CdMgTe2 (R3m) by PW91 → computed electronic band gap 1.29 eV
CaCr2PAs (I4mm) by MACE-MPA-0 (machine-learned potential) (remark: doubtful: it relaxed to a cell whose proportions differ from the given one's by over 8%) → E_form -0.56 eV/atom
ordered TiSi₀.₅Ge₀.₅ (Pmmm, no. 47), +0.8% [100] uniaxial strain by GGA-PBEsol → V/N 14.9 Å³ per atom
Zn₂Al₂O₅ (P6₃/mmc, no. 194) by SevenNet-l3i5 (machine-learned potential) → isotropic shear modulus μ (Hill approximation) 58.88 GPa, polycrystalline Young's modulus (Hill) 158.7 GPa, stiffness matrix element C11 248.4 GPa, stiffness matrix element C12 158.3 GPa, stiffness matrix element C13 102.4 GPa, stiffness matrix element C33 346.0 GPa
FeGa₂ (P4/mmm, no. 123) by GGA-PBE → lowest q = 0 optical phonon frequency ν_opt (minus sign if imaginary) 86.79 1/cm
AuCuCd₄Sn₄ (C2, no. 5) by GGA-PBEsol → E_form -0.01 eV/atom
marcasite-type RuAs2 (Pnnm) by r2SCAN+rVV10 → B0 169 GPa
In₃P₂Sb (Imm2, no. 44) by GGA-PBE (remark: doubtful) → isotropic shear modulus μ (Hill approximation) 26.24 GPa, polycrystalline Young's modulus (Hill) 67.00 GPa, Voigt-Reuss-Hill Poisson ratio ν_VRH 0.277, Vickers hardness (empirical model) 3.962 GPa, polycrystalline longitudinal elastic wave velocity vl 4.138 km s⁻¹, polycrystalline transverse sound velocity 2.300 km s⁻¹
Ta4WC5 (I4/m), +4.5% uniaxial strain along [001], other dimensions held by GGA-PBEsol → average DOS within approximately ±0.2 eV of the Fermi level 0.376 states/eV per atom
C15 NaAu₂ by GGA-PBE → average DOS within approximately ±0.2 eV of the Fermi level 0.243 states/eV per atom
InGaAs2 (R-3m), -0.8% biaxial strain in the (0001) plane by PBE+D4 → average DOS within approximately ±0.2 eV of the Fermi level 0.546 states/eV per atom, average band velocity magnitude at EF 7.745 10⁵ m/s, energy relative to the unstrained structure 0.591 meV/atom, half-trace of the in-plane stress tensor (compression negative) -0.576 GPa
Os (P63/mmc) by MACE-MPA-0 (machine-learned potential) → lowest q = 0 optical phonon frequency ν_opt (minus sign if imaginary) 158.9 1/cm
WC-type WN, +1.6% biaxial strain parallel to (0001) by PBE+SOC → average DOS within approximately ±0.2 eV of the Fermi level 0.536 states/eV per atom, average band velocity magnitude at EF 6.383 10⁵ m/s
SnGe₂SeTe₂ (P3m1, no. 156) by GGA-PBE → V/N 28.8 Å³ per atom
Ta₂W (Fmmm, no. 69), under uniaxial strain of +1.5% in the [100] direction, other dimensions fixed by r2SCAN+rVV10 → average DOS within approximately ±0.2 eV of the Fermi level 0.893 states/eV per atom, average band velocity magnitude at EF 5.733 10⁵ m/s
PtReS₂Se₂ (P3m1, no. 156) by GGA-PBEsol → average DOS within approximately ±0.2 eV of the Fermi level 0.749 states/eV per atom
Sb₂Se₂Te, sheet by GGA-PBE (remark: doubtful) → E_vac − E_CBM 4.33 eV
In5ScN6 (P31m) by r²SCAN → computed electronic band gap 0.99 eV
ordered Sn₀.₁Si₀.₄Ge₀.₅ (Cm, no. 8), -1% [001] uniaxial strain by GFN1-xTB (tight binding) → computed lowest direct bandgap 0.701 eV
HgCuAs (P4/nmm, no. 129), at 3 GPa by r²SCAN → average DOS within approximately ±0.2 eV of the Fermi level 0.310 states/eV per atom
Ag₃Ga₄ (Amm2, no. 38) by GGA-PBEsol → average DOS within approximately ±0.2 eV of the Fermi level 0.321 states/eV per atom
Zn2SSe (P3m1), +1% biaxial strain in the (0001) plane by r²SCAN → V/N 21.4 Å³ per atom
VB (Fm3̄m, no. 225), -0.75% [110] uniaxial strain by LDA → theoretical density 5.513 g/cm3, mean nearest-neighbour distance 2.101 Å, distance from boron to the closest atom in its first coordination shell 2.101 Å, largest B–ligand distance in the first coordination shell 2.106 Å, mean lateral strain ε_lat 0.208 % [expt.: unstrained VB (Cmcm): density 5.6 g/cm³]
Hg4SSeTe2 (P3m1) by MACE-MPA-0 (machine-learned potential) → B0 38 GPa